LAK on r²SCAN geometries run on amorphous InGaZnO₄ cooled from the melt at 3 K/ps, Ga atom (bonded to 4 O; to 5 O without the defect; 2.14 Å from the defect) at an O vacancy (charge +2; the missing O was bonded to 2 Ga and 2 Zn; nearest metals Ga at 2.1 Å, Zn at 2.2 Å, Zn at 2.3 Å, Ga at 2.3 Å and In at 3.4 Å) (remark: such values missed their lab check; a learned potential made the glass) finished: C_Q (e²qQ/h) of ⁷¹Ga = 21.5 MHz
HSE06 on r²SCAN geometries run on amorphous 1:3:2 indium-gallium-zinc oxide, Ga atom (bonded to 4 O at 1.79 to 1.88 Å), defect-free quenched configuration #3 (remark: such values missed their lab check; a learned potential made the glass; the sign means little, as η is near 1) finished: C_Q (e²qQ/h) of ⁷¹Ga = -16.8 MHz